Computed values

Within HSE06 on r2SCAN geometries, a recoil event initiated on the tellurium sublattice of Sb2Te3 (tetradymite structure, site with 3 Sb neighbours, 140 atoms, T = 0 K, r2SCAN+rVV10 lattice, knock-on along [0.68 -1 0.32 0.05] at 28° to the closest bond direction, path passing 1.2 Å from the Te atom 4.1 Å ahead, one run, E_PKA = 18.8 eV) (remark: not checked against measurements) is found to have a stored energy of the relaxed damage of 3.02 eV.